* GaN, nearest-neighbor Cd_Ga–Zn_Ga pair, charge -1, spin 1/2, about C1 symmetry, nucleus: Ga with 4 N at 1.92 to 1.95 Å, 1.92 Å from the atom with the most spin: r²SCAN on HSE06 geometries (remark: the isotropic part lacks core polarization; in a test radical the isotropic part was over 25% off the all-electron value) gallium-69 contact hyperfine constant -77.7 MHz, dipolar hyperfine coupling T(⁶⁹Ga) (A∥ = A_iso + 2T) -2.05 MHz